amorphous In-Zn oxide (In:Zn = 1:5), O atom (bonded to 2 In and 2 Zn at 2.05 to 2.26 Å), defect-free, quenched sample 2 by LAK on r2SCAN geometries (remark: such values missed their lab check; a learned potential made the glass) → ¹⁷O C_Q 2.82 MHz